Simulation summary

| crystal | case | functional | remark | result |
|---|---|---|---|---|
| a-GaZnO (Ga:Zn = 5:1) | O atom (bonded to 3 Ga at 1.80 to 1.91 Å), sample 3, generated by quenching, no defect introduced | r2SCAN with semicore states | such values missed their lab check; a learned potential made the glass | ¹⁷O quadrupole coupling constant (C_Q) 5.39 MHz |
| perovskite GdScO3 | (111) film at +2% biaxial strain, space group P21/c, pseudocubic axes a ≤ b ≤ c | PBEsol | not checked against measurements | unit cell parameter a 3.933 Å; unit-cell dimension b 3.933 Å; c-axis lattice constant 4.017 Å; cell volume per formula unit 62.03 Å^3; average bond angle at the anions bridging octahedra 140.9 °; maximum angular distortion of the unit cell from 90° 2.5 ° |